Simulation summary

We ran r²SCAN on La<sub>4</sub>Ni<sub>3</sub>Zn (Pmm2) and found that its Drude plasma energy ħΩ_p is 3.21 eV, its root mean square (RMS) electron velocity on the Fermi surface is 3.29 ×10⁵ m/s, its ρ<sub>0λ</sub> product is 17.1 ×10⁻¹⁶ Ω m², its ω<sub>p</sub>,min is 2.40 eV, its largest principal plasma frequency is 3.75 eV and its ρ<sub>0λ</sub> along the best axis is 12.7 ×10⁻¹⁶ Ω m².